{"formula": "CuSnF6", "sg": "P-1", "case": "(010) surface, ending in F over 2 F, from the bulk band edges", "xc": "HSE06 hybrid DFT", "valence band maximum below the vacuum level [eV]": 10.46}
{"formula": "beta-ruthenium tetraphosphide", "sg": "P1̄", "case": "(111)-oriented surface, outermost layer P, subsurface P and Ru, from the bulk band edges", "xc": "HSE06 hybrid DFT", "valence band maximum below the vacuum level [eV]": 5.65}
{"formula": "tetragonal AgCuIn₂Se₄", "sg": "I4̄", "case": "(101)-oriented surface, outermost layer Ag, subsurface Se, from the bulk band edges", "xc": "r2SCAN+rVV10", "valence band maximum below the vacuum level [eV]": 5.20}
{"formula": "monoclinic As₂DyK₃S₈", "sg": "C2/c", "case": "(010)-oriented surface, outermost layer K (out of KS₂), subsurface a half-occupied layer of K, 2 S (out of KS₂) and 2 As, from the bulk band edges", "xc": "HSE06 hybrid DFT", "remark": "4f levels left out", "valence band maximum below the vacuum level [eV]": 5.10}
{"formula": "rhombohedral F₆FeGa", "sg": "R3̄", "case": "(101̄4)-oriented surface, outermost layer 2 F, subsurface FeGaF₂, from the bulk band edges", "xc": "HSE06 hybrid DFT", "valence band maximum below the vacuum level [eV]": 12.41}
{"formula": "monoclinic Br₂F₁₀Ge", "sg": "P2₁/c", "case": "(001)-oriented surface, outermost layer a half-occupied layer of F, subsurface a half-occupied layer of F, Br, F, F, a half-occupied layer of F, F, Ge, F, a half-occupied layer of F and F, from the bulk band edges", "xc": "r2SCAN+rVV10", "valence band maximum below the vacuum level [eV]": 8.69}
{"formula": "monoclinic Al₄O₁₅Sr₆Y₂", "sg": "C2", "case": "(201̄)-oriented surface, outermost layer a half-occupied layer of Sr, subsurface O, from the bulk band edges", "xc": "r2SCAN meta-GGA", "valence band maximum below the vacuum level [eV]": 5.10}
{"formula": "LiVO(PO4)", "sg": "Pnma", "case": "(100) surface, ending in O over O2P, from the bulk band edges", "xc": "r2SCAN+U", "valence band maximum below the vacuum level [eV]": 6.44}
{"formula": "trigonal Bi₄GeTe₇", "sg": "P3̄m1", "case": "(0001)-oriented surface, outermost layer Te, subsurface Bi, Te and Ge, from the bulk band edges", "xc": "r2SCAN+rVV10", "valence band maximum below the vacuum level [eV]": 5.08}
{"formula": "tetragonal In₃Rb₂", "sg": "I4/mmm", "case": "(110)-oriented surface, outermost layer In, subsurface RbIn, from the bulk band edges", "xc": "HSE06 hybrid DFT", "valence band maximum below the vacuum level [eV]": 3.32}
{"formula": "orthorhombic CaO₅Ti₂", "sg": "Pbam", "case": "(111)-oriented surface, outermost layer Ca, subsurface 2 O, from the bulk band edges", "xc": "HSE06 hybrid DFT", "valence band maximum below the vacuum level [eV]": 7.31}
{"formula": "monticellite (calcium magnesium orthosilicate)", "sg": "Pnma", "case": "(110)-oriented surface, outermost layer SiO, subsurface 2 O and O, from the bulk band edges", "xc": "HSE06 hybrid DFT", "valence band maximum below the vacuum level [eV]": 7.71}
{"formula": "orthorhombic As₄Ba₂Sr", "sg": "Fdd2", "case": "(010)-oriented surface, outermost layer BaAs, subsurface SrAs₂, from the bulk band edges", "xc": "HSE06 hybrid DFT", "valence band maximum below the vacuum level [eV]": 3.61}
{"formula": "tetragonal cerium oxytelluride (Ce₂O₂Te)", "sg": "I4/mmm", "case": "(001)-oriented surface, outermost layer a half-occupied layer of Te, subsurface Ce, from the bulk band edges", "xc": "r2SCAN meta-GGA", "valence band maximum below the vacuum level [eV]": 4.72}
{"formula": "monoclinic Se₂Te", "sg": "C2/m", "case": "(100)-oriented surface, outermost layer Se, subsurface Te, from the bulk band edges", "xc": "HSE06 hybrid DFT", "valence band maximum below the vacuum level [eV]": 5.31}
{"formula": "NaNbO2F2", "sg": "P21/c", "case": "(10-1) surface, ending in half a plane of F over half a plane of F and O, from the bulk band edges", "xc": "HSE06 hybrid DFT", "valence band maximum below the vacuum level [eV]": 9.50}